First-principles data

formula, symmetry, case, functional, result
(11-20) Hf2AlN surface, "R-3m, #166", 9.5 Å thick layer, HISS, work function Φ 3.29 eV
NaAg2Cl3, "I4/mmm, #139", -, HSE, calculated E_gap 2.89 eV